{"compound": "In₃Ga₃As₂PSb₃", "space_group": "#6", "method": "HSE06", "remark": "doubtful: it includes the strain energy of another functional's geometry", "mixing energy relative to InGaAsSb and InGaPSb in the Pm structure [meV atom⁻¹]": 8.282}